Calculated properties

| crystal | symmetry | theory | theoretical E_g (direct) [eV] |
|---|---|---|---|
| Li2(NH3)2AsH | P1, No. 1 | vdW-DF3-opt2 | 2.02 |